Calculated properties

| crystal | system | functional | remark | result |
|---|---|---|---|---|
| gas-phase reaction SeH(NMe2) → Se + HNMe2 | - | ωB97M-V//PBE0-D3(BJ) | not checked against measurements; the products need a change of spin | activation enthalpy at 298 K (one step) 141.5 kJ/mol; Gibbs energy of activation at 298 K and 1 bar (one step) 143 kJ/mol; Gibbs energy of activation at 500 K and 1 bar (one step) 143 kJ/mol; Gibbs energy of activation at 700 K and 1 bar (one step) 145 kJ/mol |
| the gas-phase protolysis Pt(acac)2 + HCl → Pt(acac)Cl + Hacac | Hacac: acetylacetone (enol), acac: acetylacetonate | ωB97M-V//ωB97X-D3(BJ) | this method missed its lab check on activation energies; the saddle lies below the separated products | activation enthalpy at 298 K (from separated reactants, singlet path) 104.5 kJ/mol |
| gas-phase reaction MoOF4 + Si(NH2)4 → Mo(NHSi(NH2)3)(OH)F4 | second reactant: a molecular model of an amino group; surface modeled: silicon nitride | PBE0-D3(BJ)//ωB97X-D3(BJ) | not checked against measurements; another of the model's groups binds in the highest saddle, which may lie too low; part of the path wasn't followed, so the barrier may be higher | activation enthalpy at 298 K (from separated reactants, singlet path) 76.9 kJ/mol |
| gas-phase reaction AlH(CH3)Cl → Al(CH2)Cl + H2 | - | r2SCAN+rVV10//PBE0-D3(BJ) | the same calculation in ωB97M-V missed its lab check on main-group barriers; the saddle lies below the separated products | activation enthalpy at 298 K (one step) 290.4 kJ/mol |
| gas-phase silylation reaction SiH(CH₃)₃ + SiH₄ → CH₃SiH(CH₃)SiH₃ + CH₄ | - | r2SCAN-D4//ωB97X-D3(BJ) | not checked against measurements | activation enthalpy at 298 K (from separated reactants, singlet path) 292.5 kJ/mol |
| gas-phase reaction of Ta((CH₃)₃CN)(N(CH₃)₂)3 with CH₃OH to form the addition product Ta((CH₃)₃CNH)(N(CH₃)₂)3(CH₃O) | - | PBE0-D3(BJ)//ωB97X-D3(BJ) | not checked against measurements | activation enthalpy at 298 K (from separated reactants, singlet path) -0.6 kJ/mol |
| gas-phase silylation reaction TiF₄ + SiH₄ → Ti(SiH₃)F₃ + HF | - | CCSD(T)//ωB97X-D3(BJ) | not checked against measurements; its basis overbinds saddles with such heavy atoms, so the barrier is probably too low | activation enthalpy at 298 K (from separated reactants, singlet path) 209.2 kJ/mol |
| gas-phase reaction SiCl(CH3)3 + cyclo[OSiH2OSiH2] → Si(CH3)3(OSiH2OSiH2Cl) | second reactant: a molecular model of a siloxane ring of two Si; surface modeled: silica | ωB97M-V//ωB97X-D3(BJ) | not checked against measurements | activation enthalpy at 298 K (from separated reactants, singlet path) 66.0 kJ/mol |
| the gas-phase reaction MoOCl4 + B(OH)(OSiH3)2 → MoO(OB(OSiH3)2)Cl3 + HCl | second reactant: a molecular model of boron's hydroxyl; surface modeled: silica | PW6B95-D3(BJ)//ωB97X-D3(BJ) | not checked against measurements | activation enthalpy at 298 K (from separated reactants, singlet path) 28.2 kJ/mol |
| the gas-phase reaction Zr(MeCp)2Me(OMe) + H2O → Zr(MeCp)2(OH)(OMe) + CH4 | - | CCSD(T)//PBE0-D3(BJ) | not checked against measurements; the barrier from the reactants' complex may be much higher | activation enthalpy at 298 K (one step, from separated reactants) 46.2 kJ/mol |
| the gas-phase reaction AsCl3 + NH3 → AsCl2(NH2) + HCl | - | PBE0-D3(BJ) | not checked against measurements; the saddle lies below the separated products; the barrier from the reactants' complex may be much higher | activation enthalpy at 298 K (one step, from separated reactants) 23.0 kJ/mol; activation entropy at 298 K and 1 bar (one step, from separated reactants) -138 J/(mol K) |
| the gas-phase oxidative addition Ir(acac)(CO) + CH3OH → IrH(CH3O)(acac)(CO) | acac: acetylacetonate | PBE0-D3(BJ)//ωB97X-D3(BJ) | the same calculation in ωB97M-V missed its lab check on activation energies | activation enthalpy at 298 K (from separated reactants, singlet path) -55.6 kJ/mol |
| gas-phase oxidative addition WCp2 + CH3OH → WH(CH3O)Cp2 | - | PBE0-D3(BJ)//ωB97X-D3(BJ) | the same calculation in ωB97M-V missed its lab check on activation energies; strong spin-orbit coupling is left out | activation enthalpy at 298 K (from separated reactants, singlet path) 16.3 kJ/mol |
| protolytic elimination of CH₄ from Al(CH₃)₂Cl + CH₃OH to form Al(CH₃O)(CH₃)Cl in the gas phase | - | r2SCAN-D4//ωB97X-D3(BJ) | the same calculation in ωB97M-V missed its lab check on activation energies | activation enthalpy at 298 K (from separated reactants, singlet path) -41.4 kJ/mol |
| gas-phase reaction Sn(hmds)2 + H2O → Sn(hmds)(OH) + SiMe3(NHSiMe3) | hmds: bis(trimethylsilyl)amido | r2SCAN-D4//PBE0-D3(BJ) | not checked against measurements; the reactants first form a complex; the barrier from the reactants' complex may be much higher | activation enthalpy at 298 K (one step, from separated reactants) -31.6 kJ/mol |
| gas-phase reaction Nb(OEt)5 + H2 → NbH(OEt)4 + EtOH | - | r2SCAN-D4//PBE0-D3(BJ) | not checked against measurements; the saddle lies below the separated products | activation enthalpy at 298 K (one step, from separated reactants) 100.6 kJ/mol |